Computed values

crystal  space group  case  functional  remark  result
SrYCuSeTe2  Cmcm  -  rSCAN  doubtful: it includes the strain energy of another functional's geometry  formation energy -1.53 eV/atom
ordered YTe0.5Se0.5  P63/mmc  -  HSE06  doubtful: it includes the strain energy of another functional's geometry  formation energy -1.81 eV/atom
Cs2SnBrI3  Immm  (100)-oriented surface, 11.5 Å film  HSE06  -  computed band gap 1.85 eV
Pt2S2SeTe  Cm  S_Pt^{0} (next to 3 S, 1 Se and 2 Te), 36-atom cell  r2SCAN+D3(BJ)  -  mean outward shift of the defect site's first shell of neighbours 0.062 Å; largest shift of a host atom 0.162 Å
CaMg6Cu6  C2/m  -  r2SCAN  -  lattice constant a 10.51 Å; lattice constant b 9.162 Å; lattice constant c 5.187 Å
InGa3As2P2  Pmm2  -  PBEsol  -  volume 22.6 Å³/atom
La2Cr2C3  C2/m  H_i^{0}, 28-atom cell, from the pure elements  r2SCAN  -  formation energy -0.52 eV
BaNbRhO6  P312  (11-20)-oriented surface, 10.5 Å film  LDA  doubtful: the gap is so narrow that the bands may be crossed or inverted  computed band gap 0.03 eV
Rh3Al4  R-3m  (0001)-oriented surface, 20.2 Å film  PBEsol  -  density of states within about 0.2 eV of the Fermi level 0.463 states/eV per atom
LaY2In  I-4m2  (100)-oriented surface, 7.1 Å film  vdW-DF-cx  -  density of states within about 0.2 eV of the Fermi level 1.634 states/eV per atom
La5As4Bi  I4/mmm  (110)-oriented surface, 12.4 Å film  r2SCAN+SOC  doubtful: it includes the strain energy of another functional's geometry  surface energy 0.57 J/m2
ordered MoBr3.5Cl0.5  Cm  -  r2SCAN+rVV10  -  bulk modulus 21 GPa